First-principles data

PBE predicts that VWN2Se2 (P4/mmm) (+1.5% biaxial strain in the (001) plane) has a magnetic moment of 0.21 μB per atom.
SevenNet-0+D3(BJ) (machine-learned potential) gives SnSiO4 (F222) a volume of 17.3 Å³ per atom.
PBE0@PBE gives GeF2 (Pnma) a calculated smallest direct gap of 6.187 eV.
HSE06@PBE predicts that famatinite AlGa3As4 ([100] axis strained uniaxially by +2%) has a calculated band gap of 1.37 eV. Experiment gives Ga0.75Al0.25As (alloy, F-43m) a band gap of 1.81 eV (film, 300 K, direct, reflectivity).
PBE+U gives V2Co4O9 (P-3c1) a largest spin moment on one atom of 2.670 μB.
PET-OMAD-S (machine-learned potential) gives NbTaCu6Se8 (P-42m) a volume of 21.8 Å³ per atom.
LDA gives InAgCl4 (C2/m) a lowest optical phonon at the zone centre (negative if imaginary) of 40.73 cm⁻¹.
PBE predicts that ZrSi2N4 (Pm) (-3.6% uniaxial strain along [010]) (remark: doubtful: the k-points may have missed a band edge, or a crossing of bands) has an electron effective mass of 1.10 electron masses.
PBE gives TiMo (Pm-3m) a density of states within about 0.2 eV of the Fermi level of 1.677 states/eV per atom and a mean Fermi velocity of 4.347 10⁵ m/s.
r²SCAN predicts that Ge2Bi2Te5 (Cm) has a lattice constant a of 13.78 Å, a lattice constant b of 6.174 Å, a lattice constant c of 9.723 Å, a density of 6.631 g/cm³, a mean distance to the nearest neighbour of 2.846 Å and a β of the conventional cell of 133.3 °. Experimentally, Ge2Bi2Te5 (trigonal, P-3m1) has a density of 7.17 g/cm³ (293 K, calculated from lattice parameters).
LDA (VWN) predicts that AlBNAs (P-6m2) (under biaxial strain of +0.5% in the (0001) plane) has an electron effective mass of 0.25 electron masses.
LDA gives ScTaO4 (Cmmm) a calculated band gap of 2.50 eV.
PBE predicts that Ca2CuSbO4 (P4/mmm) has a density of states within about 0.2 eV of the Fermi level of 0.222 states/eV per atom.
PBE gives GdNi2B2C (I4/mmm) a density of 7.725 g/cm³, a mean distance to the nearest neighbour of 1.868 Å, a lattice constant a of 3.593 Å, a lattice constant c of 10.27 Å and a mean distance from the Gd site to its 4 nearest neighbours of 2.541 Å. In the lab, it shows a = 3.588, c = 10.392 Å (298 K).
PBEsol gives AgAuNi2 (Pmm2) (-3% strain along the [100] axis, no transverse cell relaxation) a mean distance to the nearest neighbour of 2.635 Å, a shortest distance from Ag to its first shell of neighbours of 2.635 Å and a longest distance from Ag to its first shell of neighbours of 2.699 Å.
LDA gives Bi2Sb2STe5 (Pm) a calculated smallest direct gap of 0.310 eV.